DFT results

Q: What does hybrid DFT (HSE06) give for a neutral Cu interstitial in GeSe (space group Cm) (30-atom cell, Ge-rich) (remark: doubtful: it includes the strain energy of another functional's geometry)?
A: The defect formation enthalpy ΔHf is 0.92 eV.

Task: estimate the DFT (PBEsol) result for a (112̄0)-oriented Na₂Li₂CaBi₂ surface (space group R3̄m) (film 7.4 angstroms in thickness).
Answer: surface energy σ 0.49 J/m²

Q: What does DFT (PBEsol) give for NiPtO₃ (space group R3̄) (remark: not the ground state)?
A: The bulk elastic modulus is 210 GPa.

Task: estimate the vdW-DF-cx result for the (100) surface of GaAl4PAs4 (space group Imm2) (8.0 Å film).
Answer: ionization potential (IP) 5.47 eV

Q: What does DFT-LDA give for a (010)-oriented Be₂ZnSe₃ surface (space group Cc) (film 16.9 angstroms in thickness)?
A: The E_vac − E_CBM is 3.42 eV.

Q: What does DFT (r2SCAN) give for a (112̄0)-oriented AgGaTe₂ surface (space group R3m) (film 6.7 angstroms in thickness)?
A: The E_vac − E_CBM is 4.58 eV.

Task: estimate the TM result for the (010) surface of ZrNbNiP (space group P21/m) (5.3 Å film).
Answer: WF 3.72 eV

Task: estimate the DFT (PBEsol) result for a (001)-oriented V₁₁Ru surface (space group Immm) (film 18.7 angstroms in thickness).
Answer: WF 4.85 eV

Q: What does r2SCAN+D3(BJ) give for Br substituting for Te in Mo2S3Te (space group P-3m1) (1 in 6)?
A: The lattice constant a is 3.241 Å, the unit-cell edge length c is 25.65 Å, the ⟨d⟩ from the doped site to its 3 NNs is 2.602 Å and the lattice volume change on a per-atom basis is -0.683 %.

Task: estimate the DFT-LDA result for AuZn (space group P2₁3) (remark: doubtful).
Answer: DOS near EF (about ±0.2 eV) 0.252 states/eV per atom

Q: What does GAM give for a (100) surface slab of WCo₂Ni (t_film ≈ 9 Å, surface ∥ parent {110}_tet, Pt replacing the outermost Co)?
A: The theoretical E_gap is 0.00 eV.

Task: estimate the DFT (PBEsol) result for the (100) surface of Th2Pd2In (space group P4/mbm) (7.8 Å film).
Answer: DOS near EF (about ±0.2 eV) 0.830 states/eV per atom

Q: What does hybrid DFT (HSE06) give for a (110)-oriented TaAu₄ surface (space group I4/mmm) (film 4.1 angstroms in thickness)?
A: The WF is 4.88 eV.

Task: estimate the PET-OMAD-S (machine-learned potential) result for substitutional Sc on the Ca site in CaTiNbIr₂ (space group I4̄m2) (on 1 of 5 sublattice sites).
Answer: substitution energy 0.08 eV

Q: What does PET-OMat-S (machine-learned potential) give for the (001) surface of CsHg2GaSe4 (space group I222) (4.6 Å film)?
A: The surface energy σ is 0.08 J/m².

Task: estimate the PET-OMAD-S (machine-learned potential) result for substitutional Pd on the Au site (site 1 of 2) in AuCuSn₂ (space group P1̄) (on 1 of 6 sublattice sites).
Answer: substitution energy -0.69 eV

Q: What does N12 give for Nb substituting for Al in purple plague (AuAl2) (space group Fm-3m) (1 in 16)?
A: The DOS near EF (about ±0.4 eV) is 0.309 states/eV per atom.

Task: estimate the r2SCAN+rVV10 result for substitutional K on the Sr site in BaSr₂O (space group Fd3̄m) (on 1 of 16 sublattice sites) (remark: doubtful: the cells may be in different spin or electronic states, so their differences needn't come from the stated change).
Answer: substitution energy 0.42 eV

Q: What does hybrid DFT (HSE06) give for the (10-10) surface of Sc3FeGa3Sn2 (space group P-62m) (6.0 Å film)?
A: The DOS near EF (about ±0.2 eV) is 0.373 states/eV per atom.

Task: estimate the r2SCAN+SOC result for Y₃Ge₂Si₂ (space group C2/m).
Answer: theoretical E_gap 0.00 eV

Task: estimate the DFT-LDA result for NbVIr₆ (space group P6̄m2) (remark: doubtful: it includes the strain energy of another functional's geometry).
Answer: heat of formation -0.55 eV per atom

Task: estimate the optPBE-vdW result for substitutional Nb on the Zr site in Y₄ZrSi₃ (space group P3̄1m) (on 1 of 4 sublattice sites).
Answer: DOS near EF (about ±0.4 eV) 0.763 states/eV per atom

Task: estimate the DFT-LDA result for a neutral Mg antisite on the Ga site in ordered MgGa₁.₅Al₀.₅O₄ (space group R3m) (28-atom host supercell).
Answer: theoretical largest eigenvalue gap in the neighborhood of the Fermi level 3.158 eV and theoretical HOMO-LUMO energy gap ΔEHL 0.000 eV

Q: What does DFT (r2SCAN) give for a neutral Hf monovacancy (site 2 of 2) in Hf₄GeC₂S (space group P6̄m2) (32-atom host supercell)?
A: The DOS near EF (about ±0.4 eV) is 0.271 states/eV per atom.

Task: estimate the DFT (r2SCAN) result for BiGaO₃ (space group Pcca).
Answer: theoretical largest eigenvalue gap in the neighborhood of the Fermi level 2.362 eV and theoretical HOMO-LUMO energy gap ΔEHL 2.362 eV

Q: What does DFT (r2SCAN) give for substitutional Sb on the Ni site in L12 Ni₃Ge (on 1 of 24 sublattice sites)?
A: The lattice constant a is 3.575 Å, the ⟨d⟩ from the doped site to its 12 NNs is 2.611 Å and the lattice volume change on a per-atom basis is 3.619 %.

Q: What does WC give for neutral interstitial O in Ba₂HgPSb (space group P1̄) (30-atom simulation cell, with respect to the elemental phases) (remark: doubtful: it includes the strain energy of another functional's geometry)?
A: The defect formation enthalpy ΔHf is -2.69 eV.

Q: What does DFT (r2SCAN) give for a neutral Cu vacancy in CuIn2Se3Cl (space group P1) (35-atom cell)?
A: The mean radial displacement of the defect's first coordination shell (positive outward) is -0.104 Å and the largest host-atom relaxation distance is 0.187 Å.

Q: What does DD-RSH-CAM give for substitutional N on the O site (site 2 of 3) in ordered Ba₀.₅Ca₀.₅HfO₃ (space group Imm2) (on 1 of 18 sublattice sites) (remark: doubtful)?
A: The theoretical largest eigenvalue gap in the neighborhood of the Fermi level is 3.558 eV.

Task: estimate the DFT (r2SCAN) result for BaAgSn (space group P4/nmm).
Answer: lattice constant a 4.948 Å and unit-cell edge length c 7.786 Å

Task: estimate the DFT (PBEsol) result for a (100) film of VRhAs (about 12 Å thick, with Bi for the outermost As).
Answer: average nearest-neighbour interatomic distance 2.436 Å, thickness between the outermost atoms 13.34 Å and nearest-neighbor distance between a substituted site and the rest of the film 2.666 Å

Task: estimate the r2SCAN+SOC result for the neutral Sr self-interstitial in Sr₂Cu₆As₅ (space group I4/mmm) (26-atom host supercell).
Answer: DOS near EF (about ±0.4 eV) 0.201 states/eV per atom